Simulation summary

CsCrI3 in Pbcn, No. 60, chlorine substituting for iodine (ClI) (site 1 of 2), 1 in every 24 substituted by HSEsol (remark: doubtful) -> computed largest energy gap near the Fermi level 1.160 eV, computed HOMO-LUMO gap 1.160 eV
MnCo5Ga4 in P4/mmm, (110) surface, 4.0 Å film by HSE06 (remark: doubtful) -> work function 4.4 eV
TaSi2 in P3_212, No. 153, copper substituting for silicon (CuSi), 1 in every 18 substituted by HSE06 -> substitution energy 1.0 eV
Ti2Mo3 in R-3m, No. 166, vanadium substituting for molybdenum (8-fold site), 1 in every 21 substituted by HSE06 (remark: doubtful) -> net spin magnetisation per cell 3.286 μB
Bi2Te3-type In2Te3 in R-3m, No. 166, niobium substituting for indium (NbIn), 1 in every 14 substituted by BEEF-vdW -> density of states within about 0.4 eV of the Fermi energy 0.315 states/eV per atom
Pt3Cu2 in P4/m, (110) surface, 17.2 Å film by MEAM (force field) -> specific surface energy 2.0 J/m2
Sn3S4Se2 in C2/m, No. 12, 2D sheet, 2L by HSE06@PBE -> computed band gap 1.6 eV
Cd5S4Te in I-4m2, (100) surface, 8.5 Å film by TM -> E_vac − E_CBM 4.1 eV